Crystal	Case	Theory	Shortest nonbonded distance from O of the adsorbed species to S of the substrate surface [angstrom]
W(CO)6(ads) on freestanding ML-WS2	not dissociated, surface concentration 0.72E14 cm-2	r2SCAN+rVV10	3.38